{"formula": "substitutional Si on the S site in freestanding GaS monolayer", "xc": "HSE06", "remark": "not checked against measurements", "formation energy when neutral (from diamond-structure Si and α-S) [eV]": 3.41}
{"formula": "a-In2O3", "case": "O atom (bonded to 3 In; 3.29 Å from the defect) at interstitial H (charge -1; as H on metal; nearest metals In at 1.9 Å, In at 2.0 Å, In at 2.8 Å, In at 3.3 Å and In at 3.6 Å)", "xc": "r²SCAN", "remark": "such values missed their lab check; a learned potential made the glass; usually not the lowest form at this charge", "¹⁷O QCC (C_Q) [MHz]": 5.37, "quadrupole asymmetry parameter η": 0.20}
{"formula": "the reaction ZrF2* → ZrF* + F* on Si-terminated ZrSi2(021) (axes c < a < b)", "xc": "harmonic transition-state theory on optB88-vdW//rev-vdW-DF2", "remark": "the same calculation in rev-vdW-DF2 missed its lab check on barriers", "log10 of the forward rate constant in s⁻¹ at 200 °C": 4.1, "log10 of the forward rate constant in s⁻¹ at 300 °C": 5.6, "log10 of the forward rate constant in s⁻¹ at 400 °C": 6.7, "common logarithm of the rate constant of the back reaction in s⁻¹ per site, at 300 °C and unit coverages": 8.0}
{"formula": "Si–O scission by H2F3⁻(aq) at the Si(OH)2-O linkage of the ring cluster Si(OH)2O(SiH2O) representing strained SiO2", "case": "3 extra explicit H2O, [etchant] = 1 M, associative pathway", "xc": "r2SCAN-D4/SMD//B3LYP-D4", "remark": "this method missed its lab check", "reactant-complex free energy at 25 °C, referenced to the free reactants [kJ mol⁻¹]": -4.9, "Gibbs free energy of the first transition state (Si-F bond formation) relative to the separated reactants at 25 °C [kJ mol⁻¹]": 13.4, "ΔGIM relative to the sum of the isolated reactants (adduct intermediate, T = 25 °C) [kJ mol⁻¹]": -38.1, "free energy of the product complex with respect to the isolated reactants at 25 °C [kJ mol⁻¹]": -119.4}
{"formula": "reaction Ni(PF3)* → Ni* + PF3* on Ni-terminated δ-Ni2Si(100) (axes b < a < c) precovered with 1.9 PF3 per nm²", "case": "in-plane cell area 1.05 nm²", "xc": "optB88-vdW//rev-vdW-DF2", "remark": "the same calculation in rev-vdW-DF2 missed its lab check on clean surfaces' barriers; the clean surface's value is doubtful", "ΔEa,app (covered − clean), with gas-phase reference states [eV]": 0.18}
{"formula": "isolated Co adatom on Co(0001) with 0.25 ML N", "xc": "RPBE", "remark": "the same calculation in r2SCAN+rVV10 missed its lab check on metal adatoms; the added element's arrangement is assumed", "E_ads (vs. isolated atom, negative = bound) [eV]": -3.630}
{"formula": "α-quartz SiO2", "case": "Li_i-Zr_Si complex, charge 0, spin 1/2, about C2 symmetry, nucleus: O with 2 Si at 1.61 Å, 3.39 Å from the atom with the most spin, mean of 2 alike", "xc": "HSE06", "¹⁷O isotropic hyperfine coupling constant [MHz]": -18.1, "¹⁷O dipolar hyperfine coupling T (A∥ = a_iso + 2T) [MHz]": -1.03, "quadrupolar coupling constant χ of oxygen-17 [MHz]": -5.52, "η": 0.22, "site spin magnetisation (Voronoi-cell integration) [electrons]": 0.028, "atomic s spin population ρs (PAW sphere) [electrons]": 0.002}
{"formula": "GaAs", "sg": "F-43m", "case": "O on As's site at the As core of the Frank partial of vacancy type, Burgers vector 1/3⟨111⟩, line along ⟨110⟩, fault plane (111), lowest core structure found, one defect per 16.0 Å of line", "xc": "r²SCAN", "O nearest-neighbour distance at the dislocation core (q = +1) [Å]": 1.92, "q_Löwdin(O) at the dislocation core, defect charge q = +1 [e]": -0.68, "distance of the lowest-energy site from the dislocation core centre, charge state +1 [Å]": 1.9, "excess Voronoi volume, in the undecorated dislocation core, of the lowest-energy site for defect charge +1 [%]": 0.8}
{"formula": "ordered AlSb0.125As0.875", "sg": "F-43m", "case": "Ag_Al center, ordered alloy, 16e, As×4 at 2.48 Å on average", "xc": "HSE06", "Ag–As nearest-neighbour bond length for charge 0 [Å]": 2.55, "Ag off-site displacement, q = 0 [Å]": 0.04, "Ag–As nearest-neighbour bond length for charge -1 [Å]": 2.56, "Ag off-site displacement, q = -1 [Å]": 0.02, "Ag–As nearest-neighbour bond length for charge -2 [Å]": 2.55, "Ag off-site displacement, q = -2 [Å]": 0.03}
{"formula": "Ag interstitial in carbon-doped oxide (SiCOH) with CH3:Si = 2:3", "case": "net charge +1, mean of the cells", "xc": "DD-PBE0 on r2SCAN geometries", "remark": "not checked against measurements; the glass is a bond-switching model", "barrier to diffuse 10 Å from its lowest-energy site [eV]": 0.67}
{"formula": "diamond cubic Si", "case": "Na_i-Pt_Si complex, charge 0, spin 1/2, about C1 symmetry, nucleus: Si with 4 Si at 2.35 to 2.50 Å and 1 Na at 2.74 Å, 3.89 Å from the atom with the most spin", "xc": "HSE06", "remark": "the ground state is unsure", "site spin magnetisation (Voronoi-cell integration) [electrons]": 0.036, "atomic s spin population ρs (PAW sphere) [electrons]": 0.003, "local p-channel spin population (PAW-sphere projection) [electrons]": 0.011, "atomic d spin population ρd (PAW sphere) [electrons]": 0.001}
{"formula": "TiSi2O6 (amorphous)", "case": "one HCl molecule, at one cell's bottleneck, in a ring of 3 Ti, 4 Si and 7 O atoms, centred 2.14 Å from the nearest atom of the undisturbed glass, closest contact H to O 1.67 Å", "xc": "rev-vdW-DF2 on r2SCAN+rVV10 geometries", "remark": "not checked against measurements; a learned potential made the glass; for the intact gas, which may also react with the glass", "gas permeation barrier, taken as the maximum insertion energy along the easiest path through the glass with respect to the free gas [eV]": 1.07, "energy barrier for diffusion along the easiest path through the glass (highest point minus lowest-energy site) [eV]": 1.55}
{"formula": "CH3NH2/NiAl(100) (Al-terminated)", "xc": "rev-vdW-DF2", "nearest-neighbour N_ads–Al_surf distance [Å]": 2.04, "d_C–H of the adsorbed species [Å]": 1.10, "d_C–N of the adsorbed species [Å]": 1.49, "d_N–H of the adsorbed species [Å]": 1.03}
{"formula": "clean (0001)-oriented α-Al2O3 surface", "case": "surface Al atom (bonded to 3 O, and to N of the adsorbate; 0.4 Å above the adsorbate-free surface's top heavy atom; Al-O 1.73 to 1.75 Å, Al-adsorbate N 1.94 Å) beside intact adsorbed Ta(NMe2)5, surface coverage 0.73 nm⁻²", "xc": "r2SCAN on r2SCAN+rVV10 geometries", "remark": "partly dissociated, with a bond stretched by over 18%; at best metastable, as a reacted form is lower", "ground-state Bader charge of Al [e]": 2.46, "Q_Bader of Al (final state, incl. core-hole charge) [e]": 2.92}
{"formula": "amorphous indium gallium zinc oxide with an atomic ratio of In:Ga:Zn = 5:1:6", "case": "Ga atom (bonded to 4 O; 3.88 Å from the defect) at an O vacancy with one H 2.6 Å away (charge -1; as H on metal; the missing O was bonded to 2 In and 2 Zn; the metals nearest to the vacant site are In at 1.6 Å, In at 1.9 Å, Zn at 2.6 Å, Zn at 2.7 Å and Zn at 2.9 Å)", "xc": "r²SCAN", "remark": "such values missed their lab check; a learned potential made the glass; it may ionize in a larger cell; metals trap two of the electrons, and in HSE06 such forms are almost never as stable as charge +1", "⁷¹Ga C_Q [MHz]": 20.5, "quadrupole asymmetry parameter η": 0.75}
{"formula": "diamond (C)", "case": "Si_C-Mg_C complex, charge +1, spin 1/2, about Cs symmetry, nucleus: C with 4 C at 1.48 to 1.57 Å, 1.48 Å from the atom with the most spin, mean of 2 alike", "xc": "DD-PBE0 on HSE06 geometries", "remark": "probably depends on the cell's size", "¹³C isotropic hyperfine parameter a_iso [MHz]": -8.35, "axial component b of the carbon-13 hyperfine tensor (A∥ = a + 2b) [MHz]": 2.77, "site spin magnetisation (Voronoi-cell integration) [electrons]": 0.012}
{"formula": "amorphous InGaZnO4 surface model (OH coverage = 6.9 nm⁻²)", "case": "band of the bend of OH bonded to Ga and In (one mode per cell) at the reacting site before the step O-H* + O-Si(SiCl3)Cl2* → (O)2Si(SiCl3)Cl* + HCl (earlier: Si2Cl6 binds at O-H and loses Cl as HCl; SiCl3 = trichlorosilyl), in-plane cell area of 1.2 nm²", "xc": "r2SCAN+rVV10", "remark": "not checked against measurements; one small patch, and a learned potential made the glass", "infrared band strength per cell for out-of-plane polarisation [km/mol]": 1.3}
{"formula": "ordered AlSb0.5As0.5", "sg": "P-4m2", "case": "C_Al center, alloy with an ordered atomic arrangement", "xc": "HSE06", "C–As nearest-neighbour bond length for charge +1 [Å]": 2.13, "C off-site displacement, q = +1 [Å]": 0.03, "C–As nearest-neighbour bond length for charge 0 [Å]": 2.19, "C off-site displacement, q = 0 [Å]": 0.03, "C–As nearest-neighbour bond length for charge -1 [Å]": 2.28, "C off-site displacement, q = -1 [Å]": 0.02}
{"formula": "gas-phase protonolysis TS for MoCl5 + PH3 → Mo(PH2)Cl4 + HCl", "case": "on the doublet potential energy surface", "xc": "ωB97X-D3(BJ)", "imaginary frequency magnitude [cm-1]": 909, "Hirshfeld charge of the first reactant fragment [e]": -0.14, "Nα − Nβ on the first reactant fragment": 1.04}
{"formula": "MoSi2", "sg": "I4/mmm", "case": "vacancy-assisted Be migration, at a Si lattice site with a paired Si vacancy, rich limits bounded by the pure elements or by spontaneously forming vacancies, no competing compounds included", "xc": "optB86b-vdW on r2SCAN geometries", "remark": "the same calculation in r2SCAN missed its lab check; may not be converged with the cell's size; diffusion in real samples may be far faster", "activation energy of diffusion with equilibrium vacancies, Mo-rich [eV]": 2.55, "activation energy of diffusion with equilibrium vacancies, Si-rich [eV]": 3.24}
{"formula": "the aqueous cleavage of the Si-N bond of Si(NH2)2(OH)-NHSiH3 (a cluster model of silicon nitride) by acid hydrolysis with H3O⁺", "case": "2 further explicit waters, etchant at 1 mol/L, associative path", "xc": "LC-ωPBE-D3(BJ)/SMD//B3LYP-D4", "remark": "this method missed its lab check", "reactant-complex free energy at 25 °C, referenced to the free reactants [kJ mol⁻¹]": -29.6, "Gibbs free energy of the first transition state (Si-O bond formation) relative to the separated reactants at 25 °C [kJ mol⁻¹]": -11.4, "G_rel of the 1st intermediate (adduct, T = 25 °C, referenced to separated reactants) [kJ mol⁻¹]": -24.9, "G(TS2, 3 H transfers) − G(separated reactants) at 25 °C [kJ mol⁻¹]": -15.2, "G(INT2, adduct) − G(separated reactants) at 25 °C [kJ mol⁻¹]": -80.7, "ΔG(INT3, adduct) vs. separated reactants at 25 °C [kJ mol⁻¹]": -43.4}
{"formula": "BP (F-43m) with Se on 3.12% of the P sites (1.3×10²¹ cm⁻³)", "case": "periodic array of neutral dopants, at the undoped r2SCAN lattice, no spin-orbit coupling", "xc": "HSE06 on r2SCAN geometries", "remark": "not checked against measurements", "EF − E_CBM of the pure host at equal electron concentration with a homogeneous compensating background charge [eV]": 0.312}
{"formula": "wurtzite Al0.67Sc0.33N(0001) capacitor with short-circuited Mo(110) electrodes", "case": "8 cation planes thick, ordered alloy with zigzag chains of the rarer cation, bcc Mo strained to fit the film, abrupt single-domain model, with Al in place of all the outermost cations at its top interface, polarized away from the top interface", "xc": "TASK on r2SCAN+rVV10 geometries", "remark": "the same calculation in HSE06 missed its lab check", "electron injection barrier at the electrode from which the polarization points away [eV]": 1.36, "electron barrier height for polarization directed toward the interface [eV]": 1.81, "Schottky barrier for holes ΦBp (P away from the contact) [eV]": 2.67, "EF − EV at the interface that the polarisation points towards [eV]": 2.22}
{"formula": "(10-10) surface of β-phase Si3N4, originally clean, then O-substituted (2 N replaced by 3 O, 3.0 per nm²)", "case": "recoil ejection of Si from the surface, kick along the outward normal to Si, 1 Si-N and 3 Si-O bonds to the surface, 1.04 Å below the highest atom, 1.32 nm² cell at 0 K", "xc": "r2SCAN molecular dynamics", "remark": "not checked against measurements; it probably has to squeeze past another atom; from the kinematics of one elastic head-on hit from behind, so not a sputtering threshold", "incident He ion energy Ei at which T_max reaches the recoil threshold [eV]": 48.5, "incident Ne ion energy Ei at which T_max reaches the recoil threshold [eV]": 21.8, "incident Ar ion energy Ei at which T_max reaches the recoil threshold [eV]": 21.9, "incident Kr ion energy Ei at which T_max reaches the recoil threshold [eV]": 28.2, "incident Xe ion energy Ei at which T_max reaches the recoil threshold [eV]": 36.5, "minimum incident electron energy to transfer the threshold recoil energy [keV]": 223}
{"formula": "Rh_Co in CoAl(110) (Al/Co-terminated, site depth 2.1 Å)", "xc": "BEEF-vdW on rescaled rev-vdW-DF2 geometries", "remark": "the same calculation in rev-vdW-DF2 missed its lab check on pure metals", "Rh-for-Co substitutional energy E_subst (reference states: pure solid Rh, pure ferromagnetic solid Co) [eV]": -0.82, "energy of the impurity at this site relative to the same kind of site 4.1 Å deep (negative means more stable here) [eV]": -0.04}
{"formula": "aqueous-phase Ge–Si bond scission by HF + H3O⁺ in the SiGe model cluster GeH3-SiH3", "case": "3 additional explicit water molecules, 1 M preassociated etchant, direct pathway without adduct formation", "xc": "r2SCAN-D4/SMD//B3LYP-D4", "remark": "this method missed its lab check; the change with temperature is unreliable; ωB97M-V's barriers for Ge and SiGe are far above those from measured etch rates", "common logarithm of the transition-state theory (TST) rate per bond per second with 1 molar pre-associated etchant at 80 °C": -15.4}
{"formula": "hydroxylated monoclinic HfO2(001), with 7.6 bridging OH per nm²", "case": "intact adsorbed HF, coverage 0.95 per nm²", "xc": "r2SCAN on r2SCAN+rVV10 geometries", "remark": "at best metastable, as a reacted form is lower", "ΔVL on adsorption with respect to the adsorbate-free substrate [eV]": -0.05}
{"formula": "gas-phase dissociative electron attachment e⁻ + LaCl2(NEt2) → LaCl2 + NEt2⁻", "xc": "PBE0-D3(BJ)//ωB97X-D3(BJ)", "remark": "not checked against measurements", "reaction threshold energy from thermochemistry at 0 K [eV]": 3.02}
{"formula": "amorphous ternary oxide containing gallium and zinc in a mole ratio of 5 to 1", "case": "O atom (bonded to 3 Ga; 3.02 Å from the defect) at an O vacancy (charge +2; the missing O was bonded to 3 Ga; nearest metals Ga at 1.8 Å, Ga at 2.0 Å, Ga at 2.4 Å, Ga at 3.2 Å and Ga at 3.2 Å)", "xc": "r²SCAN", "remark": "not checked against measurements; a learned potential made the glass; without the cell's charged background, about 0.2 eV higher per unit of positive charge; with the core hole its sign may differ", "O 1s XPS binding energy shift (initial-state approximation) referenced to the mean of all O sites in the defect-free film [eV]": 0.07, "O 1s binding energy shift without final-state effects, relative to the same atom in the absence of the defect [eV]": 0.12}
{"formula": "HfO2/SiO2 (IL)/Si(001)", "case": "Si atom (bonded to 1 O at 1.68 Å and 3 Si at 2.39 to 2.49 Å; 1.3 Å from the defect's centre; 0.3 Å into the Si from the Si/SiO2 interface at the channel's upper face) at an O vacancy (charge 0; 0.1 Å into the amorphous SiO2 from the Si/SiO2 interface at the channel's upper face) in a stack", "xc": "PBEsol ΔSCF on HSE06 geometries", "remark": "atoms' shifts narrowly missed their lab check; one small model of the interface; the frozen core made Si's shifts 12% too large in test molecules", "ΔBE (Si 2p, same atom, with defect minus without) [eV]": -0.60, "initial-state component of the Si 2p CLS vs. the same atom in the defect-free cell [eV]": -0.20, "core-hole screening contribution to the Si 2p shift with respect to the same atom in the absence of the defect [eV]": -0.40}
{"formula": "gaseous Pt(CO)2(NCMe)", "case": "name: (acetonitrile)dicarbonylplatinum", "xc": "binary-encounter-Bethe (BEB) theory on G0W0 levels//ωB97X-D3(BJ)", "remark": "not checked against measurements", "total ionisation cross section σ_ion for 10 eV electrons [Å²]": 0.259, "total ionisation cross section σ_ion for 12 eV electrons [Å²]": 1.27, "total ionisation cross section σ_ion for 15 eV electrons [Å²]": 3.03, "total ionisation cross section σ_ion for 20 eV electrons [Å²]": 6.79, "total ionisation cross section σ_ion for 30 eV electrons [Å²]": 12.7, "total ionisation cross section σ_ion for 50 eV electrons [Å²]": 17.9}
{"formula": "reactant complex of the gas-phase ligand exchange Ru(Me-amd)2(CO)2 + SiH2I2 → Ru(Me-amd)I(CO)2 + SiH2IN(C(CH3)(NCH3))(CH3)", "case": "singlet; Me-amd: N,N'-dimethylacetamidinate", "xc": "PW6B95-D3(BJ)//ωB97X-D3(BJ)", "remark": "not checked against measurements", "H_rel (298 K, separated reactants as zero) [kJ mol⁻¹]": -54.2}